First-principles data

an O vacancy near the interface of HfO2 on GaAs(110), 5.4 Å into the amorphous HfO2 from interface 1, the upper (110) face of GaAs against HfO2, at a site bonded to 3 Hf by HSE (remark: one site in one model; a metastable level; the glass itself may hold the carrier; not converged with the cell's size; a lower structure may be missing; this method missed its lab check; includes rebonding) -> total mass-weighted displacement, +2/+1 7.0 amu^½ Å
the reaction Ru(C2H5)Cl(CO)3* + H* → RuCl(CO)3* + C2H6* on Al/Ru-terminated RuAl(110) by r2SCAN+rVV10//rev-vdW-DF2 (remark: this method puts whole depositions too far uphill; a ligand is bound by another atom than usual; the slab's lower magnetic state isn't used) -> energy change of the surface reaction, each species adsorbed on its own 0.05 eV
anatase TiO2, chromium-for-titanium substitution (Cr_Ti), q = -1, S = 3/2, near-D2d symmetry by DD-PBE0 on HSE06 geometries -> total spin population on the Cr atoms 2.76 electrons, total spin population on the O atoms 0.13 electrons, total spin population on the Ti atoms 0.11 electrons
uncovered (111) face of In2O3 in its bixbyite form, C atom (bonded to O and 2 C, and to O of the surface) of intact adsorbed acetylacetone (enol), 0.56 nm⁻² coverage by r2SCAN ΔSCF on r2SCAN+rVV10 geometries (remark: not checked against measurements; at best metastable, as a reacted form is lower) -> C 1s CLS (ref. C in gas-phase acacH, bonded to O and 2 C, heavy-neighbour distances 1.31, 1.38 and 1.49 Å) -0.04 eV, initial-state part of the C 1s shift (relative to C bonded to O and 2 C in gaseous Hacac, 1.31, 1.38 and 1.49 Å from its heavy neighbours) 1.06 eV, final-state (screening) part of the C 1s shift (relative to C bonded to O and 2 C in gaseous Hacac, 1.31, 1.38 and 1.49 Å from its heavy neighbours) -1.10 eV